First-principles data

* hafnium oxide (HfO₂) (Pca2₁), substitutional C on the O site (CO), charge-state-specific ground-state geometry: r2SCAN (remark: not checked against measurements) ε(+/-) − E_v 2.22 eV, rate of change with pressure of E_T − E_V for the (+1/-1) level 5 meV/GPa, shift per unit pressure of the (+1/-1) trap depth measured from the conduction band edge, E_C − E_T 6 meV/GPa